DFT results

Q: What does r2SCAN give for a neutral Ti-on-Nb antisite in TiNbF6 (Fm-3m) (32-atom cell, from the pure elements)?
A: The formation energy is -2.7 eV.